[DFT (PBE)] Ni (Fm-3m), (001) surface, 6.9 Å film (remark: doubtful: it includes the strain energy of another functional's geometry): surface energy per unit area = 2.25 J/m² [expt.: Ni (Fm-3m): mean surface energy = 1.81 J/m² (solid-vapor, at the melting point)]
[DFT (PBEsol)] SnGeSb2Te5 (Cm), (010) surface, 12.4 Å film (remark: doubtful: it includes the strain energy of another functional's geometry): surface energy per unit area = 0.27 J/m²
[DFT-LDA] rhombohedral N1 Sr2 (112̄0) surface (R3̄m), t_film = 5.7 Å (remark: doubtful: it includes the strain energy of another functional's geometry): surface energy per unit area = 0.74 J/m²
[TPSS] ilmenite-type ZnTiO3 (R-3), (0001) surface, 9.4 Å film (remark: doubtful: it includes the strain energy of another functional's geometry): surface energy per unit area = 0.54 J/m²
[DFT-LDA] orthorhombic Al9 Nb2 Ta1 (001) surface (Immm), t_film = 17.2 Å (remark: doubtful: it includes the strain energy of another functional's geometry): surface energy per unit area = 2.20 J/m²
[DFT (PBEsol)] orthorhombic N2 Ta1 W1 (100) surface (Imm2), t_film = 7.3 Å (remark: doubtful: it includes the strain energy of another functional's geometry): surface energy per unit area = 2.68 J/m²
[PET-OMAD-S (machine-learned potential)] LaAu2 (P6/mmm), (10-11) surface, 5.4 Å film: surface energy per unit area = 0.75 J/m²
[PET-MAD-S 1.6 (machine-learned potential)] Ca2F3Cl (R3m), (11-20) surface, 3.9 Å film: surface energy per unit area = 0.54 J/m²
[DFT (PBEsol)] CsCl-type RbI (Pm-3m), (110) surface, 18.5 Å film: surface energy per unit area = 0.14 J/m²
[DFT-LDA] La4N2S3 (Pnnm), (100) surface, 6.8 Å film (remark: doubtful: it includes the strain energy of another functional's geometry): surface energy per unit area = 0.91 J/m²
[MACE-MPA-0 (machine-learned potential)] stishovite (SiO2) (P42/mnm), (001) surface, 6.7 Å film: surface energy per unit area = 2.70 J/m² [expt.: SiO2 (phase not stated): mean surface energy = 0.287 J/m²]
[DFT-LDA] HfCuGe (I4/mmm), (001) surface, 20.0 Å film (remark: doubtful: it includes the strain energy of another functional's geometry): surface energy per unit area = 2.04 J/m²
[SevenNet-0 (machine-learned potential)] Hf3ZrO8 (Immm), (010) surface, 10.3 Å film: surface energy per unit area = 1.09 J/m²
[DFT (PBE)] trigonal Cd1 Mg1 O3 Zn1 (112̄0) surface (P3m1), t_film = 6.7 Å: surface energy per unit area = 0.80 J/m²
[DFT (PBEsol)] rutile GeO2 (P42/mnm), (110) surface, 12.5 Å film: surface energy per unit area = 1.01 J/m²
[DFT (PBE)] cubic O1 Y1 (001) surface (Fm3̄m), t_film = 14.5 Å: surface energy per unit area = 0.72 J/m²
[DFT (PBEsol)] tetragonal P1 Sn1 (100) surface (I4mm), t_film = 9.5 Å: surface energy per unit area = 0.80 J/m²
[MACE-MPA-0 (machine-learned potential)] monoclinic Cu1 P2 (001) surface (P2₁/c), t_film = 13.9 Å: surface energy per unit area = 0.89 J/m²
[PBE+D3] trigonal Al3 Ga1 N4 (112̄0) surface (P3m1), t_film = 6.3 Å (remark: doubtful: it includes the strain energy of another functional's geometry): surface energy per unit area = 2.36 J/m²
[CHGNet 0.3.0 (machine-learned potential)] monoclinic Fe1 Ni1 (100) surface (C2/m), t_film = 8.2 Å: surface energy per unit area = 1.10 J/m²
[DFT (PBEsol)] Sr3As4 (Fdd2), (010) surface, 13.3 Å film: surface energy per unit area = 0.55 J/m²
[PET-OMat-S+D3(BJ) (machine-learned potential)] HfSiO4 (Cmmm), (010) surface, 9.8 Å film: surface energy per unit area = 1.78 J/m²
[PET-OMat-S (machine-learned potential)] orthorhombic Al1 Ga4 Sb5 (100) surface (Imm2), t_film = 6.6 Å: surface energy per unit area = 0.48 J/m²
[PET-OMAD-S (machine-learned potential)] rutile SnO₂ (100) surface, t_film = 11.9 Å: surface energy per unit area = 1.29 J/m²